{"compound": "GaN(0001) surface with spectator H adatoms away from the reaction site", "system": "reaction H2O(g) + CH3* → OH* + CH4(g) (exchange with a surface group; the molecule's H atom bonds to the surface group's C atom, and the rest of the molecule stays on the surface) at a surface Ga atom, H on 3 of every 4 surface atoms, including a neighbouring Ga, 1.05 nm² slab cell", "method": "r²SCAN+rVV10", "d(H–C) at the TS (bond formed) [Å]": 1.33, "d(O–H) at the TS (bond cleaved) [Å]": 1.33, "d(Ga–C) at the TS (bond cleaved) [Å]": 2.19, "lower bound on ν‡ (imaginary mode, absolute value) [1/cm]": 1068}
{"compound": "rutile SnO2(110), hydroxylated with 4.7 terminal OH/nm² and 4.7 bridging OH/nm²", "system": "reaction O-H* + ZnEt2 → O-ZnEt* + C2H6 (first ligand exchange), 1.29 nm² simulation cell", "method": "r²SCAN+rVV10", "remark": "sensitive to the slab's thickness", "d(H–C) at the TS (bond formed) [Å]": 1.53, "d(Zn–O) at the TS (bond formed) [Å]": 2.08, "d(O–H) at the TS (bond cleaved) [Å]": 1.14, "d(Zn–C) at the TS (bond cleaved) [Å]": 2.12, "lower bound on ν‡ (imaginary mode, absolute value) [1/cm]": 720}